Calculated properties

Within r²SCAN, ScGdBaO<sub>4</sub> in No. 63 is found to have an E<sub>f</sub> of -3.57 eV atom⁻¹.
Within r²SCAN, LuTa2B6 in P6/mmm is found to have an E<sub>f</sub> of -0.81 eV atom⁻¹.
PbHfF7 in P1 was studied in r²SCAN, where its E<sub>f</sub> equals -3.24 eV atom⁻¹.
ThPdCsCl<sub>7</sub> in No. 6 was studied in r²SCAN+rVV10, where its E<sub>f</sub> equals -1.94 eV atom⁻¹.
Within r²SCAN, Ru<sub>3</sub>VH<sub>3</sub> in No. 156 is found to have an E<sub>f</sub> of -0.07 eV atom⁻¹.
Within r²SCAN, MnN in No. 186 is found to have an E<sub>f</sub> of -0.41 eV atom⁻¹.
Cs<sub>3</sub>N<sub>2</sub>Br<sub>9</sub> in No. 8 was studied in r²SCAN, where its E<sub>f</sub> equals -0.90 eV atom⁻¹.
Within r²SCAN, YNi2B2 in C2/c is found to have an E<sub>f</sub> of -0.59 eV atom⁻¹.